Within HSE06+D3(BJ), C4H12Cl2CuN20 (P4nc) is found to have a magnetic moment of 0.0 Bohr magnetons per atom.

ordered Sn0.5Ge0.5TlP2 (Fmm2) was studied in HSE06 hybrid DFT, where its DOS near EF (about ±0.2 eV) equals 0.135 states/eV per atom.

Within r²SCAN+D3(BJ), AlIn2TeSe2 (Cm) (-3% biaxial strain in the (001) plane) is found to have an orientationally averaged effective hole mass (harmonic average) of 0.364 m_0, a strain energy of 15.97 meV per atom and a ⟨σ∥⟩ (tension positive) of -2.932 GPa.

Within PET-OMat-S (machine-learned potential), Rh8Cu (I4/mmm) is found to have an elastic stiffness constant C44 of 143.6 GPa, a νH of 0.280, a longitudinal sound speed in the polycrystalline material of 5.685 km/s, a transverse acoustic velocity vT in polycrystalline form of 3.142 km/s and a Debye temperature from elastic constants of 433.8 K.

Within QSGW, CdHfSi2O7 (C2) is found to have a calculated VBM–CBM gap of 7.2 eV.

ordered PtSi0.25Ge0.75 (Pm) was studied in r2SCAN meta-GGA, where its DOS near EF (about ±0.2 eV) equals 0.232 states/eV per atom.

Within DFT-LDA, SiSe2 (silicon diselenide) (P-3m1) (remark: doubtful: the gap is so narrow that the bands may be inverted) is found to have an orientationally averaged effective hole mass (harmonic average) of 0.341 m_0.

Within LAK, Mn4Si7 (P-4c2) is found to have an electron effective mass m* of 1.81 m_0.

Within PBEsol+DMFT, Ag6Au2V (C2/m) (remark: not the ground state) is found to have a calculated VBM–CBM gap of 0.0 eV.

Within r²SCAN+D3(BJ), CdRbCl2Br (P4/mmm) (+2% uniaxial strain along [001]) is found to have an electron effective mass m* of 0.25 m_0.

Within SevenNet-0 (machine-learned potential), ZnNi2RhSc4 (R-3m) is found to have an elastic stiffness constant C44 of 17.79 GPa, a νH of 0.413, a longitudinal sound speed in the polycrystalline material of 4.555 km/s, a transverse acoustic velocity vT in polycrystalline form of 1.752 km/s and a Debye temperature from elastic constants of 230.4 K.

Within HSE06+D3, C6H10N4O (P-1) (at 0.5 GPa) (remark: doubtful: two programs disagree under rVV10) is found to have an orientationally averaged effective hole mass (harmonic average) of 5.480 m_0.